Simulation summary

According to r²SCAN, Zr3Fe8Sn intermetallic (space group #160) has a shortest Fe–Fe bond length of 2.49 Å, a shortest Zr–Fe distance of 2.90 Å and a shortest Fe–Sn distance of 2.93 Å.

According to r²SCAN, ScZrPTe (space group R3m) has a shortest Zr–P distance of 2.59 Å, a shortest Sc–P distance of 2.61 Å and a shortest Zr–Te distance of 2.99 Å.

At the r²SCAN level, Sc2CuAl (space group P4/mmm) shows a shortest Sc–Cu distance of 2.80 Å and a shortest Sc–Al distance of 2.95 Å.

According to r²SCAN, Ti5Ir6In intermetallic (space group #65) has a shortest Ti–Ir distance of 2.64 Å and a shortest Ir–In distance of 2.74 Å.

According to r2SCAN+U, Cs2RbMn2F7 (cesium rubidium manganese fluoride) (space group #139) has a shortest Mn–F distance of 2.10 Å, a shortest Rb–F distance of 2.99 Å and a shortest Cs–F distance of 3.04 Å.

At the r2SCAN+U level, TiV3(PO4)6 (space group R3) shows a shortest P–O distance of 1.52 Å, a shortest V–O distance of 1.82 Å and a shortest Ti–O distance of 1.93 Å.

At the r²SCAN level, Y3Ir2AgIn3 intermetallic (space group #189) shows a shortest Ag–In distance of 2.81 Å, a shortest Ir–In distance of 2.84 Å and a shortest Y–Ir distance of 3.01 Å.

At the r²SCAN level, AmTiO3Cl (space group C2/m) shows a shortest Ti–O distance of 1.85 Å, a shortest Am–O distance of 2.23 Å and a shortest Am–Cl distance of 2.95 Å.

According to r²SCAN, Pd3AgAu4 intermetallic (space group #139) has a shortest Pd–Au distance of 2.82 Å and a shortest Ag–Au distance of 2.86 Å.

At the r2SCAN+rVV10 level, CuZnTe2 (copper zinc telluride) (space group #122) shows a shortest Cu–Te distance of 2.53 Å and a shortest Zn–Te distance of 2.62 Å.

At the r²SCAN level, GeO2 (space group #182) shows a shortest Ge–O distance of 1.72 Å.

According to r2SCAN+rVV10, KTb(C2O4)(SO4)·H2O (space group #14) has a shortest H–O distance of 0.98 Å, a shortest C–O distance of 1.25 Å, a shortest S–O distance of 1.47 Å, a shortest Tb–O distance of 2.30 Å and a shortest K–O distance of 2.72 Å.

At the r²SCAN level, CaTaIr2Al intermetallic (space group #119) shows a shortest Ir–Al distance of 2.56 Å, a shortest Ta–Ir distance of 2.56 Å and a shortest Ca–Ir distance of 3.21 Å.

According to r2SCAN+rVV10, Cs2MgZnSb2 (cesium magnesium zinc antimonide) (space group #72) has a shortest Zn–Sb distance of 2.80 Å, a shortest Mg–Sb distance of 2.91 Å and a shortest Cs–Sb distance of 3.67 Å.

At the r²SCAN level, La3ZnIn2 intermetallic (space group #164) shows a shortest La–In distance of 3.31 Å and a shortest La–Zn distance of 3.33 Å.

According to r2SCAN+rVV10, BaPtSb (space group P63/mmc) has a shortest Pt–Sb distance of 2.63 Å and a shortest Ba–Sb distance of 3.60 Å.